First-principles data

the reaction RhCp(CO)2(g) + 2 Al(C2H5)3(g) → RhAl(s) + AlCp(g) + 6 C2H4(g) + 2 CO(g) + 3 H2(g) was studied in ωB97M-V with measured sublimation enthalpies and rev-vdW-DF2's formation energy of the solid (remark: this method missed its lab check), where its ΔH_rxn(298 K) equals 3.77 eV.
Within r²SCAN+rVV10//rev-vdW-DF2, the reaction 5/8 WSi2(s) + WBr5(g) → 13/8 W(s) + 5/4 SiBr4(g) (remark: this method missed its lab check, putting depositions too far uphill) is found to have an E_elec(products) − E_elec(reactants) of -2.08 eV, a ΔG at 200 °C with each gas at 1 bar of -2.17 eV, a ΔG at 300 °C with each gas at 1 bar of -2.19 eV and a ΔG at 400 °C with each gas at 1 bar of -2.21 eV.
An S atom (in C2H5S; bonded to C, and to Si of the surface; accepting an H bond from O) of reacted EtSH (split into C2H5S (on Si) and H (on O)) on dried amorphous SiO2, with strained, exposed Si and 1.4 free OH per nm² (coverage 0.69 per nm²) was studied in HSE06 ΔSCF on r²SCAN+rVV10 geometries (remark: not checked against measurements; one small patch, and a learned potential made the glass; the surface is metastable, as it has a lower form; other products may be lower), where its S 2p3/2 CLS (ref. S bonded to H and C in EtSH gas) equals -0.92 eV.
HfCo6Ge6 (space group P6/mmm) (r2SCAN structure) was studied in HSE, where its average Fermi velocity equals 5.37 ×10⁵ m/s.
Within optB88-vdW//rev-vdW-DF2, the reaction Rh(Me-amd)(CO)* → Rh(Me-amd)* + CO* on Rh(111) (Me-amd: N,N'-dimethylacetamidinate) (remark: this method puts whole depositions too far uphill) is found to have a surface reaction energy ΔE, each adsorbate in its own cell of 0.65 eV.
The reaction AsH3(g) + Cl* → AsH2* + HCl(g) (exchange with a surface group; the two bonds swap partners) at a surface Si atom on Si(110):Cl (1.25 nm² surface cell) was studied in RPBE//r²SCAN+rVV10 (remark: not checked against measurements; includes a rearrangement after desorption; includes the strain of a crowded layer), where its effective barrier with desorption included (largest climb from any state to a later one along the reaction path) equals 4.13 eV.
Within DD-r²SCAN, a P substitutional on O (P_O) in InGaZnO4 (space group P2/m, #10) (cations ordered, O site, first shell of 2 Ga + 2 Zn with mean distance 2.03 Å, m_tot = 0 μB at q = +1 and 1 μB at q = 0, metastable (not lowest-energy) state at q = +1) (remark: one charge is never the lowest (negative U); one vibration describes it poorly; from an extrapolated curve; such values missed their lab check) is found to have a dimensionless Huang–Rhys coupling constant S for the defect relaxing in charge state 0 from its charge +1 geometry of 120.
Within PBEsol on r²SCAN geometries, glide by [100] on the (010) slip plane of NbP (space group I4_1md, #109) (cut between adjacent atomic planes with a spacing of 1.67 Å) (remark: not checked against measurements) is found to have an unstable SFE with out-of-plane relaxation only of 2689 mJ/m².
the cyclic adsorbate cyclo[C(CH2CH3)CH2CH2CH2CH] on an Ir(111) slab was studied in r²SCAN+rVV10//rev-vdW-DF2 (remark: the same calculation in rev-vdW-DF2 missed its lab check on binding energies), where its adsorption free energy in the harmonic approximation at 200 °C and 10 Pa equals -0.45 eV, its adsorption free energy in the harmonic approximation at 300 °C and 10 Pa equals -0.15 eV and its adsorption free energy in the harmonic approximation at 400 °C and 10 Pa equals 0.15 eV.
The etch step (*N)2(*NH)Ge(NH2) + HF(g) + H2O(g) → (*N)2(*NH)GeF + H2O(g) + NH3(g) (HF replacing NH2, with H2O as the proton's relay; Ge in place of the reacting Si atom) on β-Si3N4(0001) slab capped with 6.0 NH2/nm² and 6.0 NH/nm² (1.50 nm² supercell) was studied in HSE06-D3(BJ)//r²SCAN+rVV10 (remark: not checked against measurements), where its total binding energy of the two coadsorbed reactants relative to the free molecules and surface (negative if bound) equals -1.29 eV, its overall reaction energy (isolated reactants to isolated products) equals -0.53 eV, its adsorbed product complex energy with respect to the isolated reactants equals -1.25 eV and its ΔE_des for removal of both gas-phase products equals 0.72 eV.
A Cd substitutional on C (Cd_C) in 3C-SiC ([defect] = 1×10²⁰ cm⁻³, q = +4, ignoring scattering from mobile carriers) was studied in r²SCAN + T-matrix and Boltzmann transport (remark: this method missed its lab check on dopants that give free carriers), where its lattice thermal conductivity κ_L at 300 K in the mass-only approximation for defect scattering equals 199 W/m-K.
Within rev-vdW-DF2, the Si-terminated (112) slab of tetragonal WSi2 with Ta substituted at one Si site 4.4 Å below the surface is found to have a height h of Ta above the top atoms of the bare surface of -3.88 Å, a Ta off-centering distance of 0.54 Å, a minimum Ta–W interatomic distance of 2.54 Å, a minimum Ta–Si interatomic distance of 2.65 Å, a Bader charge on Ta of 0.85 e and a largest shift in a host atom's position of 0.49 Å.
Al-doped m-HfO2 (P21/c), 6.25 cat% Al, with 1.56% compensating O vacancies (zero pressure, one Hf30Al2O63 SQS) was studied in HSE (remark: not checked against measurements), where its smallest of the three pseudocubic lattice parameters equals 5.122 Å, its length of the middle pseudocubic axis equals 5.138 Å and its longest pseudocubic lattice parameter equals 5.300 Å.
Within r²SCAN on HSE06 geometries, a vacancy of Si in Si2N2O (space group Cmc21) (charge -3, spin 1/2, about C1 symmetry, nucleus: Si with 2 O at 1.67 Å and 2 N at 1.67 to 1.74 Å, part of the defect, 1.67 Å from the atom with the most spin) (remark: the isotropic part lacks core polarization) is found to have an isotropic hyperfine constant a(²⁹Si) of 29.1 MHz and a b(²⁹Si) (A∥ = a + 2b) of -2.20 MHz.
an unsupported 4-cation-layer slab model of the rutile (P42/mnm) TiO2 (110) surface (2 adsorbed HF per face in a 2×1 cell (38 Å²)) was studied in r²SCAN+rVV10 (remark: not checked against measurements; sensitive to the arrangement of H), where its magnitude of the vacuum-level offset between the two faces equals 0.00 eV and its shift in bulk-based ionization potential from the bare-slab value (averaged over both surfaces) equals -0.28 eV.
a (001)-oriented rock-salt MgO/BeO superlattice (7 and 1 cation planes in turn, stress-free, space group Pmc21, pseudocubic axes a ≤ b) was studied in LDA (remark: not checked against measurements; functionals give different space groups), where its lattice constant a equals 4.176 Å, its lattice parameter b equals 4.180 Å, its lattice parameter c equals 4.043 Å and its V/Z equals 17.64 Å³.
Within PBE0-D3(BJ), gaseous SeH(OEt) is found to have a molecular dipole of 1.42 D, an E_HOMO of -6.72 eV, a calculated HOMO–LUMO gap of 5.59 eV, a ZPE of 204.1 kJ/mol, a S°(298 K) of 329 J/(mol K) and a harmonic ν̃ of the most intense IR band of 1081 cm^-1.
A vanadium interstitial in zinc blende Si0.5Ge0.5 (space group F-43m, #216) (ordered alloy, total magnetic moment 2 μB for q = +1 and 1 μB for q = 0, metastable configuration for q = +1) was studied in r²SCAN + one-dimensional multiphonon theory with HSE06 coupling (remark: the spin is unsure; from an extrapolated curve; other routes probably dominate; such values missed their lab check badly, and real capture can be far faster), where its hole capture cross section by direct multiphonon emission at 300 K for the defect in charge state 0 equals 1.1e-22 cm².
Within ωB97M-V/C-PCM//B3LYP-D4, Ga-O bond breaking by HF2⁻(aq) in Ga2O3 modeled as a Ga(OH)2(H2O)-OGa(OH)2(H2O) cluster (extra explicit waters: 3, etchant: 1 M, path: new group binds to the metal first) (remark: this method missed its lab check; includes the metal's uptake of water; the metal may hold too few waters; forms with a further bridge, which can be much lower, were left out) is found to have a Gibbs energy change ΔG for forming the prereaction complex from the separated reactants at 25 °C of 4.3 kJ/mol, a ΔG(INT1) at 25 °C relative to separated reactants (scissile bond intact, incoming non-water ligand coordinated to the metal) of -18.7 kJ/mol, a relative free energy of the bond-intact second intermediate bearing a new non-aqua ligand on the metal (25 °C, sum of isolated reactants set to zero) of -57.5 kJ/mol and a product-complex free energy at 25 °C, referenced to the free reactants of -33.0 kJ/mol.
Within r²SCAN, a Re substitutional on Ti (Re_Ti) in TiSi2 (space group Fddd, #70) (lattice parameters ordered a < b < c) (remark: not checked against measurements) is found to have a formation energy relative to the most stable Re site in the extreme Ti-rich limit, where a native defect has zero formation energy of 0.00 eV, a formation energy relative to the most stable Re site in the extreme Si-rich limit, where a native defect has zero formation energy of 0.00 eV and a defect formation energy relative to the lowest-energy Re site, with chemical potentials halfway between their extremes of 0.00 eV.
Within CCSD(T)//ωB97X-D3(BJ), the silylation channel of the gas-phase PtCl2(CO)2 + SiH4 reaction leading to Pt(SiH3)Cl(CO)2 + HCl (remark: not checked against measurements; its basis overbinds saddles with such heavy atoms, so the barrier is probably too low) is found to have an enthalpy of the singlet transition state for step 2 of 2 relative to the separated reactants at 298 K of 87.9 kJ/mol.
a vacancy of Se beside a vacancy of Se across the layer in free-standing monolayer GeSe (puckered) was studied in rev-vdW-DF2, where its charge state with the lowest formation energy at midgap E_F equals 0.00 e.
A vacancy on the In sublattice (V_In) in bixbyite In2O3 (space group Ia-3, #206) (charge +2, spin 3/2, on the In site with 6 O at a mean 2.19 Å, about C2 symmetry, nucleus: In with 6 O at 2.15 to 2.24 Å, 4.79 Å from the atom with the most spin) was studied in DD-PBE0 on HSE06 geometries (remark: a lower, rearranged state exists; the state is in doubt; the ground state is unsure; the sign means little, as η is near 1), where its indium-115 quadrupole coupling constant eQV_zz/h equals -81.1 MHz.
tetragonal (P42/nmc) Hf0.5Zr0.5O2 co-doped with 6.25 at.% Ca and 6.25 at.% W (cation basis) (zero pressure, one Hf14Zr14Ca2W2O64 SQS) was studied in LDA (remark: not checked against measurements; the tetragonal cell is distorted, and is tetragonal only on average), where its calculated band-gap energy (counting any defect levels) equals 2.69 eV.